DFT results

PET-MAD-S 1.6 (machine-learned potential) predicts that AuZnGaAs2 (space group P2/m) (remark: doubtful: it relaxed to a cell whose proportions differ from the given one's by over 8%) has a lowest optical phonon at the zone centre (negative if imaginary) of -77.64 cm⁻¹. PET-MAD-S 1.6 (machine-learned potential) gives CdPbAs2 (space group P-4m2) (at 2 GPa) a volume of 29 Å³ per atom. PBE predicts that a two-dimensional structure of S1 Se1 W1 (+1.6% biaxial strain in its plane) has a mean distance to the nearest neighbour of 2.477 Å, a height between the outermost atoms of 3.216 Å, a shortest distance from Se to its first shell of neighbours of 2.552 Å and a longest distance from Se to its first shell of neighbours of 2.552 Å. r2SCAN gives CsCl-type RuSi (space group Pm-3m) a shear modulus (Hill average) of 117.7 GPa, a Young's modulus (Hill average) of 310.1 GPa, an elastic constant C11 of 549.6 GPa, an elastic constant C12 of 149.2 GPa, an elastic constant C44 of 81.26 GPa and a Poisson's ratio (Hill average) of 0.317. PET-OMat-S (machine-learned potential) gives Co10 Fe3 Pt1 (space group No. 156) a formation energy of 0.1 eV per atom. SevenNet-l3i5 (machine-learned potential) predicts that H1 Mo1 (space group No. 131) (remark: doubtful: it relaxed to a cell whose proportions differ from the given one's by over 8%) has a formation energy of 0.3 eV per atom. MACE-MPA-0 (machine-learned potential) gives Ge1 S2 Sn1 (space group No. 166) a formation energy of -0.3 eV per atom. SevenNet-l3i5+D3(BJ) (machine-learned potential) gives SnGeSi4N8 (space group Pm) a shear modulus (Hill average) of 75.46 GPa, a Young's modulus (Hill average) of 196.9 GPa, a Poisson's ratio (Hill average) of 0.305, a Vickers hardness (empirical estimate) of 11.39 GPa, a longitudinal speed of sound in a polycrystal of 7.992 km/s and a transverse speed of sound in a polycrystal of 4.234 km/s.